Simulation summary

Task: estimate the GGA-PBE result for the point defect Nb_{Ti} (6-fold site) in hafnium titanate in #8 (1 in 8).
Answer: unit-cell parameter a 12.90 Å, b-axis lattice constant 3.916 Å, lattice constant c 6.829 Å, ⟨dNN⟩ (dopant site, 6-fold coordination) 2.042 Å and change in cell volume per atom 0.917 %

Task: estimate the GFN1-xTB (tight binding) result for Ag3Br4Cu in #215.
Answer: polycrystalline P-wave velocity 3.163 km/s, aggregate shear-wave velocity VS 1.146 km/s and Debye temperature from elastic wave velocities 125.2 K